First-principles data

orthorhombic Ta₄V₂Ge₅ (space group Ibam, no. 72) by r2SCAN+rVV10 → density of states within about 0.4 eV of the Fermi energy 0.543 states/eV per atom
orthorhombic ordered Al₀.₅Ga₀.₅B₂ (space group Immm, no. 71) by r2SCAN → density of states within about 0.4 eV of the Fermi energy 0.130 states/eV per atom